Simulation summary

According to r2SCAN+rVV10, P21/c Hf0.5Zr0.5O2 with 3.12% of the cations replaced by Ca, charge-balanced by O vacancies at 1.56% site concentration (in-plane lattice fixed to the polar phase's (111) plane at +2% biaxial strain, most stable orientation of this phase, one Zr16Hf15CaO63 special quasirandom structure) has an ECN(Ca) of 5.9, a mean bond distance of Ca to its bonded neighbours of 2.280 Å, an ECN(Hf) of 6.6, a mean bond distance of Hf to its bonded neighbours of 2.123 Å, an ECN(Zr) of 6.6 and a mean bond distance of Zr to its bonded neighbours of 2.136 Å. According to r2SCAN+rVV10, polar orthorhombic (Pca21) HfO2 with Ca on 3.12% of the cation sites and compensating vacancies on 1.56% of the O sites ((111) film at -3% biaxial strain, one quasi-random Hf31CaO63 cell) has an ECN(Ca) of 5.9, a mean bond distance of Ca to its bonded neighbours of 2.268 Å, an ECN(Hf) of 6.7, a mean bond distance of Hf to its bonded neighbours of 2.106 Å, an ECN(O) of 3.4 and a mean bond distance of O to its bonded neighbours of 2.108 Å. At the r2SCAN+rVV10 level, tetragonal ZrO2:Ca,W (P42/nmc, 6.25% Ca and 6.25% W relative to all cations) (relaxed lattice parameters and positions (zero stress), one Zr28Ca2W2O64 SQS, no configurational averaging) shows an ECN(Ca) of 7.6, a mean bond distance of Ca to its bonded neighbours of 2.358 Å, an ECN(Zr) of 6.5, a mean bond distance of Zr to its bonded neighbours of 2.146 Å, an ECN(W) of 4.8 and a mean bond distance of W to its bonded neighbours of 1.867 Å. At the r2SCAN+rVV10 level, P42/nmc tetragonal ZrO2, Ca on 3.12% of cation sites, compensating O vacancies on 1.56% of O sites (in-plane lattice fixed to the polar phase's (001) plane at 0% biaxial strain, most stable orientation of this phase, one Zr31CaO63 special quasirandom structure) shows an ECN(Ca) of 6.6, a mean bond distance of Ca to its bonded neighbours of 2.325 Å, an ECN(Zr) of 6.4, a mean bond distance of Zr to its bonded neighbours of 2.147 Å, an ECN(O) of 3.2 and a mean bond distance of O to its bonded neighbours of 2.150 Å. At the r2SCAN+rVV10 level, tetragonal (P42/nmc) Hf0.5Zr0.5O2 doped with Ca on 3.12% of the cation sites, with compensating vacancies on 1.56% and uncompensated vacancies on 3.12% of the O sites (relaxed lattice parameters and positions (zero stress), one Zr16Hf15CaO61 SQS, no configurational averaging) shows an ECN(Ca) of 6.7, a mean bond distance of Ca to its bonded neighbours of 2.326 Å, an ECN(Hf) of 6.5, a mean bond distance of Hf to its bonded neighbours of 2.129 Å, an ECN(Zr) of 6.4 and a mean bond distance of Zr to its bonded neighbours of 2.157 Å. At the r2SCAN+rVV10 level, P42/nmc tetragonal HfO2, Ca on 6.25% of cation sites, compensating O vacancies on 3.12% of O sites (relaxed lattice parameters and positions (zero stress), one Hf30Ca2O62 SQS, no configurational averaging) (remark: the tetragonal cell is distorted, and is tetragonal only on average) shows an ECN(Ca) of 6.6, a mean bond distance of Ca to its bonded neighbours of 2.361 Å, an ECN(Hf) of 6.7, a mean bond distance of Hf to its bonded neighbours of 2.132 Å, an ECN(O) of 3.4 and a mean bond distance of O to its bonded neighbours of 2.140 Å. At the r2SCAN+rVV10 level, polar orthorhombic (Pca21) Hf0.25Zr0.75O2 with Ca on 3.12% of the cation sites and compensating vacancies on 1.56% of the O sites (stress-free, one quasi-random Zr24Hf7CaO63 cell) shows an ECN(Ca) of 5.9, a mean bond distance of Ca to its bonded neighbours of 2.300 Å, an ECN(Zr) of 6.6, a mean bond distance of Zr to its bonded neighbours of 2.142 Å, an ECN(Hf) of 6.8 and a mean bond distance of Hf to its bonded neighbours of 2.133 Å. According to r2SCAN+rVV10, Ca-doped SrTiO3 perovskite (4 Ca replacing Sr per 8 f.u.) (one quasi-random cell, (001) film at +1% biaxial strain, space group Pm) (remark: not checked against measurements; for one orientation of the dopants) has an effective co-ordination number of calcium of 8.1, a largest deviation of Ca from its ideal lattice site of 0.51 Å, an average Ti–ligand bond length of 1.938 Å, a smallest nearest-neighbor distance around Ti of 1.817 Å, an effective co-ordination number of titanium of 5.5 and a largest deviation of Ti from its ideal lattice site of 0.20 Å. According to r2SCAN+rVV10, polar orthorhombic HfO2 (space group 29) with cation-site Ca at 6.25% and compensating O vacancies on 3.12% of the O sublattice ((111) film, +2% epitaxial strain, one Hf30Ca2O62 SQS supercell) has an ECN(Ca) of 5.9, a mean bond distance of Ca to its bonded neighbours of 2.322 Å, an ECN(Hf) of 6.5, a mean bond distance of Hf to its bonded neighbours of 2.132 Å, an ECN(O) of 3.3 and a mean bond distance of O to its bonded neighbours of 2.138 Å. At the r2SCAN+rVV10 level, Ca-doped antipolar orthorhombic Pbca HfO2 with 3.12% Ca on the cation sites and 1.56% charge-compensating O vacancies on the O sites (relaxed lattice parameters and positions (zero stress), one Hf31CaO63 SQS, no configurational averaging) shows an ECN(Ca) of 6.0, a mean bond distance of Ca to its bonded neighbours of 2.299 Å, an ECN(Hf) of 6.7, a mean bond distance of Hf to its bonded neighbours of 2.130 Å, an ECN(O) of 3.4 and a mean bond distance of O to its bonded neighbours of 2.131 Å. At the r2SCAN+rVV10 level, polar orthorhombic (Pca21) Hf0.5Zr0.5O2 with Ca on 6.25% of the cation sites and W on 6.25% of the cation sites (stress-free, one quasi-random Hf14Zr14Ca2W2O64 cell) shows an ECN(Ca) of 6.7, a mean bond distance of Ca to its bonded neighbours of 2.295 Å, an ECN(Hf) of 6.6, a mean bond distance of Hf to its bonded neighbours of 2.128 Å, an ECN(Zr) of 6.6 and a mean bond distance of Zr to its bonded neighbours of 2.142 Å. At the r2SCAN+rVV10 level, Ca-doped SrTiO3 perovskite (4 Ca replacing Sr per 8 f.u.) (one quasi-random cell, (001) film clamped to the lattice of SrRuO3, space group Pm) (remark: not checked against measurements; for one orientation of the dopants) shows an effective co-ordination number of calcium of 8.1, a largest deviation of Ca from its ideal lattice site of 0.51 Å, an average Ti–ligand bond length of 1.937 Å, a smallest nearest-neighbor distance around Ti of 1.817 Å, an effective co-ordination number of titanium of 5.5 and a largest deviation of Ti from its ideal lattice site of 0.21 Å. At the r2SCAN+rVV10 level, tetragonal (P42/nmc) ZrO2 doped with Ca on 3.12% of the cation sites, with compensating vacancies on 1.56% and uncompensated vacancies on 1.56% of the O sites (relaxed lattice parameters and positions (zero stress), one Zr31CaO62 SQS, no configurational averaging) shows an ECN(Ca) of 6.7, a mean bond distance of Ca to its bonded neighbours of 2.323 Å, an ECN(Zr) of 6.6, a mean bond distance of Zr to its bonded neighbours of 2.154 Å, an ECN(O) of 3.4 and a mean bond distance of O to its bonded neighbours of 2.157 Å. At the r2SCAN+rVV10 level, antipolar orthorhombic (Pbca) ZrO2 with Ca on 3.12% of the cation sites and Mo on 3.12% of the cation sites (stress-free, one quasi-random Zr30CaMoO64 cell) shows an ECN(Ca) of 6.8, a mean bond distance of Ca to its bonded neighbours of 2.308 Å, an ECN(Zr) of 6.8, a mean bond distance of Zr to its bonded neighbours of 2.147 Å, an ECN(Mo) of 6.3 and a mean bond distance of Mo to its bonded neighbours of 1.976 Å. According to r2SCAN+rVV10, TiO2 (anatase, 8 f.u.) with Ca on 1 of the Ti sites and F on 2 of the O sites (most stable configuration found, cell and ions fully relaxed, P-42m symmetry) (remark: not checked against measurements) has an effective co-ordination number of calcium of 6, a largest deviation of Ca from its ideal lattice site of 0.00 Å, a largest deviation of O from its ideal lattice site of 0.55 Å and a largest deviation of F from its ideal lattice site of 0.74 Å. At the r2SCAN+rVV10 level, antipolar orthorhombic (Pbca) ZrO2 with Ca on 3.12% of the cation sites and compensating vacancies on 1.56% of the O sites (stress-free, one quasi-random Zr31CaO63 cell) shows an ECN(Ca) of 6.0, a mean bond distance of Ca to its bonded neighbours of 2.306 Å, an ECN(Zr) of 6.7, a mean bond distance of Zr to its bonded neighbours of 2.146 Å, an ECN(O) of 3.4 and a mean bond distance of O to its bonded neighbours of 2.146 Å. At the r2SCAN+rVV10 level, polar orthorhombic HfO2 (space group 29) with cation-site Ca at 9.38% and compensating O vacancies on 4.69% of the O sublattice (relaxed lattice parameters and positions (zero stress), one Hf29Ca3O61 SQS, no configurational averaging) (remark: the polar phase is strongly distorted; a more distorted form of the stress-free polar phase is lower) shows an ECN(Ca) of 6.6, a mean bond distance of Ca to its bonded neighbours of 2.340 Å, an ECN(Hf) of 6.5, a mean bond distance of Hf to its bonded neighbours of 2.123 Å, an ECN(O) of 3.4 and a mean bond distance of O to its bonded neighbours of 2.133 Å.